Simulation summary

Sr2IrPd3Ga4 in P-4m2 by r2SCAN meta-GGA => imaginary part of the interband dielectric function at 3 eV 6.0, imaginary part of the interband dielectric function at 5 eV 4.4
ScNb2Al4 in I4/mmm by r2SCAN meta-GGA => CIE 1976 lightness 76, CIELAB a* (+ red, − green) 0.00, CIE 1976 b* coordinate -1, CIELAB chroma C* 1
BaGa7 in C2/m by r2SCAN meta-GGA (remark: elastically unstable) => 44 component of the elastic stiffness tensor in Voigt notation -1.0 GPa, 55 component of the elastic stiffness tensor in Voigt notation 21.7 GPa, 66 component of the elastic stiffness tensor in Voigt notation 15.1 GPa, 15 component of the elastic stiffness tensor in Voigt notation 12.3 GPa, 25 component of the elastic stiffness tensor in Voigt notation -2.6 GPa, 35 component of the elastic stiffness tensor in Voigt notation -3.7 GPa
Sr2MgUS5 in Cmc21 by r2SCAN meta-GGA => energy above hull (E_hull) 40 meV/atom, E_coh per atom 4.89 eV per atom, density 4.50 g/cm^3
ScZrRhPd in F-43m by r2SCAN meta-GGA => unscreened free-electron (Drude) plasma energy 5.47 eV, lowest-energy plasmon 11.11 eV, plasmonic quality factor −ε_1/ε_2 at 633 nm 0.54, total solar absorptance of an opaque surface 40 %, T_lum (film thickness 10 nm) 48 %, average interband ε₂ between 800 and 2500 nm 27
TiRh2Pt in P4/mmm by r2SCAN meta-GGA => density of states at the Fermi level 0.52 per eV per atom
MgNiCo3O8 in R-3m by r2SCAN+U shifted to the HSE06 gap => computed absorption onset relative to the band gap 0.09 eV, direct optical absorption onset E_onset at 10 μm⁻¹ 2.71 eV, α at 589 nm (direct transitions only) 0.00 per μm, limiting efficiency of a 0.5-micrometre-thick solar cell based on the direct absorption spectrum 12.9 %
La2RuAgN in P4/mmm by r2SCAN meta-GGA => unscreened free-electron (Drude) plasma energy 4.06 eV, smallest principal value of unscreened ħω_p 3.94 eV, lowest-energy plasmon 11.64 eV, plasmonic quality factor −ε_1/ε_2 at 633 nm 0.19, total solar absorptance of an opaque surface 44 %, T_lum (film thickness 10 nm) 29 %
Ba7Mg2Au2 in Cmmm by r2SCAN meta-GGA => magnetic moment 0.02 μ_B/atom
ScCo2Zn4 in I4/mmm by r2SCAN meta-GGA => principal EFG component V_zz at the Sc site 1.18 ×10²¹ V/m², EFG asymmetry parameter η at the Sc site 0.06, size of the Sc NMR quadrupolar coupling C_Q 6.30 MHz, highest Sc NQR frequency 1.35 MHz, principal EFG component V_zz at the Zn site -4.57 ×10²¹ V/m², EFG asymmetry parameter η at the Zn site 0.17
BiMnWO6 in Cc by r2SCAN+U => electron occupation of the 6s subshell per bismuth atom 1.8, band center ε_6s − E_VBM of occupied Bi states -8.69 eV, electron occupation of the 6p subshell per bismuth atom 1.2, band center ε_6p − E_VBM of occupied Bi states -4.71 eV, electron occupation of the 3d subshell per manganese atom 4.9, band center ε_3d − E_VBM of occupied Mn states -3.70 eV
Ca3SbP in R3c by r2SCAN meta-GGA => band gap E_g neglecting spin-orbit coupling (r2SCAN) 1.81 eV
ScPd3Ga2 in P63/mmc by r2SCAN meta-GGA => width of the energy range where the principal components of Re ε differ in sign 0.00 eV, average interband ε₂ between 800 and 2500 nm 36
NiCu in Pnma by r2SCAN meta-GGA => μ_0M 0.25 T, degree of spin polarisation at the Fermi energy -72 %
TiWP in P-62m by r2SCAN meta-GGA (remark: metallic, and in good metals electrons carry most of the heat) => B/G ratio 1.91, speed of sound (longitudinal) 6.26 km s⁻¹, transverse acoustic velocity 3.47 km s⁻¹, average sound velocity 3.87 km s⁻¹, Debye temperature (Θ_D) 475 K, minimum lattice contribution to the thermal conductivity 1.2 W/(m K)
K3Li2CuF8 in P-3m1 by r2SCAN meta-GGA => magnetic moment 0.00 μ_B/atom
KNa(O2)2 in P2/c by r2SCAN meta-GGA => enthalpy of formation -0.88 eV per atom
γ-BIBO in P21/c by r2SCAN shifted to the HSE06 gap+SOC => direct optical absorption onset E_onset at 1 μm⁻¹ 4.59 eV, computed absorption onset relative to the band gap 0.20 eV, direct optical absorption onset E_onset at 10 μm⁻¹ 4.91 eV, α at 589 nm (direct transitions only) 0.00 per μm, limiting efficiency of a 0.5-micrometre-thick solar cell based on the direct absorption spectrum 0.0 %
Na3TmBi2Se6 in C2/m by r2SCAN+rVV10 => electron DOS mass m_de 1.2 mₑ, N_c at room temperature 3.1e+19 cm^-3, energy separation to the next conduction band 0.73 eV, effective mass (holes) 0.55 mₑ, hole DOS effective mass 0.96 mₑ, N_v at room temperature 2.4e+19 cm^-3
CsNaPtP2 in Cmcm by r2SCAN+rVV10 => avg. Bader vol. (Cs) 34.0 Å³, avg. Bader vol. (Na) 10.3 Å³, avg. Bader vol. (Pt) 23.9 Å³, avg. Bader vol. (P) 28.1 Å³
SrPtGa2 in Cmcm by r2SCAN meta-GGA => unscreened free-electron (Drude) plasma energy 4.63 eV, smallest principal value of unscreened ħω_p 3.09 eV, lowest-energy plasmon 12.23 eV, plasmonic quality factor −ε_1/ε_2 at 633 nm 0.44, total solar absorptance of an opaque surface 37 %, T_lum (film thickness 10 nm) 27 %
Y3InO in P63/mmc by r2SCAN meta-GGA => shear modulus μ 46.9 GPa, Young's modulus 116 GPa, Poisson ratio (ν) 0.24, density 5.89 g/cm^3, bulk modulus 73.3 GPa, Ranganathan–Ostoja-Starzewski anisotropy index 0.17
Mn4Co5Ga in P4/mmm by r2SCAN meta-GGA => avg. Bader vol. (Mn) 10.6 Å³, avg. Bader vol. (Co) 12.4 Å³, avg. Bader vol. (Ga) 11.7 Å³
K2Cr2HAsO10 in P3221 by r2SCAN meta-GGA => effective mass of conduction electrons within the a–b plane 8.2 mₑ, electron m* (∥ c) 7.8 mₑ